Calculated properties

According to r²SCAN, Ag$_{2}$CuGeSe$_{4}$ (I$\bar{4}$) has a real dielectric function ε$_{1}$(633 nm) of 5.5 and an Im(ε) at 633 nm of 4.4.

According to r²SCAN, MgPd$_{6}$Ag$_{2}$ (P4$_{2}$/mnm) has a shortest Mg–Pd distance of 2.77 Å and a shortest Pd–Ag distance of 2.78 Å.

According to r2SCAN+rVV10, InTe (P4/m) has a plasma frequency of 2.45 eV, a root-mean-square Fermi velocity of 5.66 ×10⁵ m/s, a ρ$_{0λ}$ product of 49.7 ×10⁻¹⁶ Ω m², a minimum plasma energy ħω_p of 0.77 eV, a plasma frequency along the direction where it is highest of 4.10 eV and a ρ$_{0λ}$ along the best axis of 18.3 ×10⁻¹⁶ Ω m².

According to r2SCAN+rVV10, KCmSiSe$_{4}$ (P2$_{1}$) has a splitting between the top valence band and the next same-spin band of 0.01 eV.